compound & space group & case & theory & remark & ⁶⁹Ga isotropic hyperfine coupling [MHz] & ⁶⁹Ga anisotropic hyperfine parameter b (A∥ = a + 2b) [MHz] \\
\hline
wurtzite GaN & P63mc, hexagonal & antisite Ga on the N sublattice, charge +3, spin 1/2, about Cs symmetry, nucleus: Ga with 4 N at 1.92 to 1.96 Å, 4.63 Å from the atom with the most spin, mean of 2 alike & PBEsol on HSE06 geometries & this charge is never the stable one; the isotropic part lacks core polarization & 31.7 & 4.35 \\
InGaZnO4 & P2/m, monoclinic & Ir substituting for Ga, Ga and Zn ordered in rows, charge +3, spin 1/2, about Cs symmetry, nucleus: Ga with 4 O at 1.85 to 1.94 Å, 3.24 Å from the atom with the most spin & DD-PBE0 on HSE06 geometries & the isotropic part lacks core polarization & -3.21 & 0.29 \\